Simulation summary

[r²SCAN] Zr₂Ni₂Ge in P4/mbm, tetragonal: V/N = 16 Å3/atom